DFT results

AM05 predicts that bcc indium has a density of states within about 0.2 eV of the Fermi energy of 0.469 states/eV per atom, an avg. Fermi velocity vF of 14.97 10⁵ m/s, an elastic tensor component C11 of 41.38 GPa, an elastic tensor component C12 of 44.05 GPa and an elastic tensor component C44 of 11.77 GPa.
DFT-PBEsol predicts that a sheet of SnMoSe4 has a density of states within about 0.2 eV of the Fermi energy of 0.362 states/eV per atom.
r2SCAN+rVV10 gives tetragonal Fe2Co3Ni3 [P-4m2, #115] a density of states within about 0.2 eV of the Fermi energy of 0.635 states/eV per atom, a degree of spin polarisation around EF of -56.89 % and a largest local magnetic moment (spin contribution) of 2.968 μB.
DFT-PBE predicts that trigonal HfTiMo2CN3 [P3m1, #156] (+2.4% uniaxial deformation along [1-100]) has a density of states within about 0.2 eV of the Fermi energy of 0.669 states/eV per atom, a strain energy Es of 5.801 meV atom⁻¹ and a uniaxial stress (tension positive) of 7.803 GPa.